[OFR2] orthorhombic BaCu2GeSe4 [I222, orthorhombic]: volume per atom = 25 Å3/atom
[DFT-PBEsol] AgNi2Ga [P4/mmm], on the lattice of PdNi2Ga: density of states N(E) averaged over approximately EF ± 0.2 eV = 0.356 states/eV per atom, average electron speed at the Fermi level = 3.139 10⁵ m/s, largest local spin magnetic moment μ_spin = 0.000 μ_B
[DFT-r2SCAN] Mo2Ru [I4/mmm], on the lattice of Ta2Ru: average nearest-neighbor distance = 2.738 angstrom, average Mo-site bond length (14 nearest neighbors) = 2.958 angstrom
[DFT-HSE06] Cs2AgAuCd2Se4 [C2/m] (remark: doubtful: it includes the strain energy of another functional's geometry): energy relative to the composition-weighted average of CsAuCdSe2 and CsAgCdSe2 in their Cmme forms = -2.532 meV per atom
[DFT-HSE06] rhombohedral Pt3Cu2 intermetallic [R-3m, rhombohedral] (remark: doubtful: the average over energy may be far from the value at the Fermi level itself, and can even change the other way): density of states N(E) averaged over approximately EF ± 0.2 eV = 0.468 states/eV per atom
[DFT-PBEsol] monoclinic La2YLuO6 (lanthanum yttrium lutetium oxide) [P2_1/c, monoclinic]: lowest Γ-point phonon frequency excluding acoustic modes (imaginary reported as negative) = 69.74 cm^-1, mean high-frequency relative permittivity = 4.717, orientationally averaged refractive index in the long-wavelength limit = 2.172
[TPSSh] trigonal SnTiS2Se2 [P3m1, trigonal], at 2 gigapascals: calculated lowest direct band-gap energy E_dir = 0.723 eV
[DFT-HSE06] Y2PtCu [P4/mmm]: lowest Γ-point phonon frequency excluding acoustic modes (imaginary reported as negative) = 38.15 cm^-1